FeInVF6 (space group C2) by r2SCAN+U → mean net atomic charge of Fe from Bader analysis 1.59 e, mean net atomic charge of In from Bader analysis 1.00 e, mean net atomic charge of V from Bader analysis 2.11 e, mean net atomic charge of F from Bader analysis -0.78 e
ScCo3Ge2 (space group C2/m) by r2SCAN → mean net atomic charge of Sc from Bader analysis 1.62 e, mean net atomic charge of Co from Bader analysis -0.21 e, mean net atomic charge of Ge from Bader analysis -0.50 e